Computed values

bare bixbyite Y2O3(111), reaction Y* + 2 Zn(CH3)2(g) → [2 Zn in Y's place, with 1 CH3 adsorbed]* + Y(CH3)3(g) at a top Y atom (originally bonded to 5 O), 1.94 nm² cell by ωB97M-V//r²SCAN+rVV10 (remark: not checked against measurements) → energy of reaction for the conversion 4.89 eV